DFT results

We ran r2SCAN+rVV10 on RbSrPuCl6 [P-31c] and found that its spacing between the uppermost valence band and the next one of like spin is 0.00 eV and its energy spacing ΔE between the α- and β-spin valence-band tops is 2.62 eV.